Computed values

calcium hexaboride in Pm-3m was studied in r2SCANh, where its orientation-averaged shear modulus G equals 94.0 GPa, its effective isotropic Young modulus Y equals 235 GPa, its aggregate Poisson's ratio equals 0.250, its elastic stiffness constant C<sub>11</sub> equals 461 GPa, its elastic stiffness constant C<sub>12</sub> equals 4.6 GPa and its elastic stiffness constant C<sub>13</sub> equals 4.6 GPa. Measurements on it find a Young's modulus of 451 GPa (298 K).